Computed values

At the r2SCAN+rVV10 level, a (114)-oriented surface of LaCo2B2C [I4/mmm] shows a work function φ of 3.46 eV. At the r2SCAN+rVV10 level, LiZnBeAlSe4 [Pc] shows a crystal density of 4.18 g/cm^3, a formation energy with respect to competing phases of 21 meV per atom and an energy of cohesion of 3.76 eV per atom. At the DFT (r2SCAN) level, HfNb3Se2 [Cm] shows a shear elastic modulus of 51 GPa and a Young's modulus E of 129 GPa. At the r2SCAN+rVV10 level, Ba3Sc4O9 [R-3m] shows a theoretical E_gap of 3.96 eV. At the DFT (r2SCAN) level, Rb3Ba5TiNb3O15(O2) [P1] shows a crystal density of 4.84 g/cm^3, a formation energy with respect to competing phases of 27 meV per atom and an energy of cohesion of 5.78 eV per atom. At the DFT (r2SCAN) level, a (310)-oriented surface of NaZrPd6 [P4/mmm] shows an E_surf of 1.45 J m-2. According to r2SCAN+rVV10, Ti3Nb2WO14 [C2/m] has a crystal density of 4.95 g/cm^3, a formation energy with respect to competing phases of 39 meV per atom and an energy of cohesion of 6.80 eV per atom. At the DFT (r2SCAN) level, TaWB2 [Pmmn] shows an atomic volume of 10.8 Å³/atom. At the DFT (r2SCAN) level, a (114)-oriented surface of Ni8Al2P [I4/mmm] (no spin) shows an E_surf of 2.18 J m-2. At the r2SCAN+rVV10 level, Ba2PdH4 [P1] shows a formation energy of -0.63 eV per atom. According to HSE06 with spin-orbit coupling, NaSbTe2 [R-3m] has a ΔE_g (smallest vertical gap minus band gap, HSE06 with SOC) of 0.18 eV and a SOC-induced band gap narrowing (HSE06) of 0.20 eV. At the DFT (PBEsol) level, the (01-16) surface of Mg2Sn5Te8 [P-3m1] shows an E_surf of 0.22 J m-2. At the DFT (PBEsol) level, NiB [P63/mmc] shows a bulk modulus B_0 of 274 GPa. According to r2SCAN+rVV10, RbTaI2Br4 [Ama2] has a magnetization M of 0.00 μB/atom. According to DFT (r2SCAN), Lu3TaO7 [C222_1] has an atomic volume of 12.8 Å³/atom. According to DFT (r2SCAN), CsLaCo2Ni2Ge4 [P-4m2] has an average surface energy of the equilibrium crystal shape of 0.63 J m-2, a fraction of the Wulff shape covered by the predominant {hkl} family of 48 %, a flatness of the Wulff construction of 2.79, a Wulff shape elongation of 1, a sphericity of the equilibrium crystal shape of 0.80 and an E_form (5 nm NP) of -0.211 eV per atom.